First-principles data

| Crystal | Symmetry | Functional | vF [10⁵ m/s] | a-axis plasma frequency [eV] | Plasma frequency for light polarized along b [eV] | ωp,c [eV] |
|---|---|---|---|---|---|---|
| TiAs | P6₃/mmc | r²SCAN | 3.05 | 2.78 | 2.78 | 2.09 |